ordered W$_{0.5}$Mo$_{0.5}$ in R$\bar{3}$m (under 6 GPa pressure) was studied in SevenNet-l3i5 (machine-learned potential) (remark: doubtful: it relaxed to a cell whose proportions differ from the given one's by over 8%), where its lowest optical phonon at the zone centre (negative if imaginary) equals 56.49 cm⁻¹.
RuPdGe2 in Pmc21 was studied in PET-OMAD-S (machine-learned potential), where its lowest optical phonon at the zone centre (negative if imaginary) equals 92.44 cm⁻¹.
Within EAM (force field), TiAl in P$\bar{6}$m2 (-1% biaxial strain parallel to (0001)) is found to have a lowest optical phonon at the zone centre (negative if imaginary) of 93.51 cm⁻¹.
ScY2AlN4 in Cmmm was studied in PET-OMAD-S (machine-learned potential), where its lowest optical phonon at the zone centre (negative if imaginary) equals -211.7 cm⁻¹.